| compound | symmetry | system | method | remark | result |
|---|---|---|---|---|---|
| SrScCuTe₃ | P2₁/m | neutral antisite Te on the Cu sublattice (Te(Cu)), 24 atoms per supercell, pure elements as reference | r²SCAN | - | E_f 1.34 eV |
| HfNb2Mo3 | P4/mmm | Zr substituting for Nb, 1 in 8 | GGA-PBEsol | - | density of states N(E) averaged over approximately EF ± 0.4 eV 1.066 states/eV per atom |
| RbEuS₂ | R-3m | - | HSE | - | magnetic moment 1.50 Bohr magnetons per atom |
| VSnS4 | Imma | - | TM | - | density of states N(E) averaged over approximately EF ± 0.4 eV 0.460 states/eV per atom; electron spin polarization in an energy window around EF 73.65 %; maximum site-projected spin moment 1.123 μB |
| MoNb₂AlC₃ | Cm | - | GGA-PBEsol | - | density of states N(E) averaged over approximately EF ± 0.4 eV 0.363 states/eV per atom |
| Pd₉CuSn₂ | P4/mmm | substitutional In impurity at the Pd site (In(Pd)) (site 1 of 4), 1 out of 18 | PET-OMat-S (machine-learned potential) | - | substitution energy E_sub -1.62 eV |
| CaTaGe | P4/nmm | neutral Ta vacancy defect (Vac(Ta)), simulation box of 24 atoms | r²SCAN | - | average outward displacement of the defect's nearest neighbors -0.018 Å; maximum host-atom displacement 0.071 Å |
| Nb₄Te₅S | Cm | - | SCAN+rVV10 | doubtful: it includes the strain energy of another functional's geometry | ΔEf -0.57 eV atom⁻¹ |
| Ca₃LaAu₄ | Im-3m | neutral Au vacancy defect (Vac(Au)), 32 atoms per supercell, pure elements as reference | GGA-PBEsol | - | E_f 1.49 eV |
| Ga₂TeSe | P-6m2 | substitutional As impurity at the Te site (As(Te)), 1 out of 8 | rev-vdW-DF2 | doubtful: the moment doesn't fit the electron count, so bands are partly filled on this k-mesh | total spin magnetic moment of the cell 0.541 μB; maximum site-projected spin moment 0.037 μB |
| NiAl₂O₄ | I4₁/amd | substitutional Sc impurity at the Al site (Sc(Al)), 1 out of 8 | N12 | - | density of states N(E) averaged over approximately EF ± 0.4 eV 0.329 states/eV per atom; electron spin polarization in an energy window around EF -99.10 %; total spin magnetic moment of the cell 8 μB; maximum site-projected spin moment 1.532 μB |
| Ga₂AlN₂P | Imm2 | neutral antisite Al on the P sublattice (Al(P)), simulation box of 30 atoms | LAK | - | computed widest gap in the density of states around EF 1.128 eV; computed gap between the highest occupied and lowest unoccupied levels 1.128 eV |
| Mn₄Fe₃Ni₅ | Cm | - | r²SCAN | not the ground state | density of states N(E) averaged over approximately EF ± 0.4 eV 0.635 states/eV per atom; electron spin polarization in an energy window around EF -52.91 %; maximum site-projected spin moment 3.707 μB |
| BaCuGa₃ | I4mm | neutral H at an interstitial site (Hᵢ), simulation box of 25 atoms | GGA-PBEsol | - | density of states N(E) averaged over approximately EF ± 0.4 eV 0.418 states/eV per atom |
| MoCoGa | F-43m | - | HSE | doubtful: it includes the strain energy of another functional's geometry | ΔEf 0.10 eV atom⁻¹ |
| KRbCdCl2Br2 | Cmcm | - | HSEsol | doubtful: it includes the strain energy of another functional's geometry | mixing energy relative to Rb₂CdCl₂Br₂ and K₂CdCl₂Br₂ in the I4/mmm structure 1.046 meV/atom |
| Li2TlCl3 | Immm | - | mBEEF | - | reciprocal of the direction-averaged inverse hole effective mass 0.931 m₀ |
| Ti3W | Cmcm | neutral W vacancy, 32-atom cell, W-rich | GGA-PBEsol | - | E_f 1.47 eV |
| LaYPt₂ | Amm2 | (010) slab, 11.5-Å-thick slab | r²SCAN | - | computed band-gap energy 0.00 eV |
| HgZn₄Te₅ | I-4m2 | substitutional S impurity at the Te site (S(Te)) (site 1 of 3), 1 out of 25 | PET-OMat-S+D3(BJ) (machine-learned potential) | - | substitution energy E_sub -0.64 eV |
| In₂Ga₃AlP₄Sb₂ | Cm | - | r2SCAN+D4 | doubtful: it includes the strain energy of another functional's geometry | mixing energy relative to In₅AlP₄Sb₂ and Ga₅AlP₄Sb₂ in the Cm structure 12.90 meV/atom |
| PdNi | - | (001) surface slab, ~9 Å slab cut parallel to {311} of the cubic parent structure, with Cu occupying the outermost Pd sites | GGA-PBEsol | - | average nearest-neighbor distance 2.435 Å; thickness d from the bottommost to the topmost atom 6.781 Å; distance from a substituent to the closest unsubstituted atom of the slab 2.388 Å |
| TiFeO₄ | I-4m2 | substitutional Co impurity at the Fe site (Co(Fe)), 1 out of 5 | GGA-PBEsol | - | density of states N(E) averaged over approximately EF ± 0.4 eV 0.450 states/eV per atom; electron spin polarization in an energy window around EF -52.49 %; total spin magnetic moment of the cell 11.69 μB; maximum site-projected spin moment 2.243 μB |
| La₄RhPd | P4/mcc | (101) slab, 4.7-Å-thick slab | HSE | doubtful: it includes the strain energy of another functional's geometry | surface energy 0.67 J m⁻² |
| InMnVF₆ | P312 | (11-20) slab, 5.5-Å-thick slab | r²SCAN | - | magnetic moment 0.78 Bohr magnetons per atom |
| Na₃Ag₂AuC₆ | C2/m | - | LDA | - | atomic volume 16.9 Å³/atom |
| La₂CoNiO₆ | R-3 | - | vdW-DF-cx | doubtful | electron spin polarization in an energy window around EF -59.52 % |
| Pb3SnO6 | R-3 | (11-20) surface, 5.9 Å film | r2SCAN+rVV10 | doubtful: it includes the strain energy of another functional's geometry | surface energy 0.81 J m⁻² |
| Gd3Ag3SiGe2 | P-6 | - | GGA-PBEsol | - | atomic volume 20.1 Å³/atom |
| Cd2ZnHg3S5Te | P1 | - | GGA-PBEsol | - | ΔEf -0.39 eV atom⁻¹ |
| AuInTe2 | P21 | Se substituting for Te (4-fold site), 1 in 16 | GGA-PBEsol | - | unit cell dimension a 6.673 Å; b lattice parameter 4.411 Å; c 7.703 Å; average bond length at the dopant site (4 nearest neighbors) 2.787 Å; volumetric strain based on volume per atom -0.637 % |
| SrLa₃Ti₄O₁₂ | Pmm2 | neutral La vacancy defect (Vac(La)) (site 1 of 3), simulation box of 40 atoms | HSE | - | density of states N(E) averaged over approximately EF ± 0.4 eV 0.228 states/eV per atom |